DFT results

AM05 predicts that NbAu2Zn (space group Fm-3m, #225) (remark: doubtful: it includes the strain energy of another functional's geometry) has an E_f of -0.09 eV per atom.
r²SCAN predicts that FeSb2O6 (space group P-31c, #163) has a calculated density of 6.445 g cm⁻³, an average nearest-neighbor distance ⟨dNN⟩ of 2.012 Å, a length of lattice vector a of 5.127 Å and a cell parameter along the c axis of 8.951 Å.
HSE predicts that ZrTi3Co2Ni2Ge4 (space group Pm) (at 6 GPa) has an atomic volume of 13.5 Å^3/atom.
GGA-PBEsol gives WRu2Zn (space group Fm-3m, #225) a DOS within ~0.2 eV of EF of 0.159 states/eV per atom, a mean Fermi speed of 4.982 10⁵ m/s, a G_VRH of 120.4 GPa, a modulus of elasticity (Hill average) of 316.7 GPa, an elastic stiffness constant C11 of 414.8 GPa and an elastic stiffness constant C12 of 219.7 GPa.
HSE06+D3 predicts that CH4N2Se (space group Pmc21, #26) (on the lattice of CH4N2S) (remark: doubtful: a control may not isolate what it is meant to, or may not be quite as described) has a theoretical direct band gap of 4.069 eV.
r²SCAN gives In4Al3NAs6 (space group R3m, #160) (+4.5% biaxial strain in the (0001) plane) an energy difference ΔE with respect to the unstrained lattice of 40.01 meV/atom and a mean biaxial stress (tension positive) of 5.574 GPa.
GGA-PBEsol predicts that Mn3CoGa4 (space group P4/mmm, #123) has a magnetic moment per atom of 0.89 μ_B/atom.
SevenNet-0 (machine-learned potential) predicts that Mn3Fe2IrSi6 (space group C2/m) has a G_VRH of 48.61 GPa, a modulus of elasticity (Hill average) of 136.0 GPa, a ν (Hill average) of 0.399, a speed of sound (longitudinal, polycrystalline) of 6.132 km/s, a vt (polycrystal) of 2.511 km/s and an elastic Debye temperature θD of 375.6 K.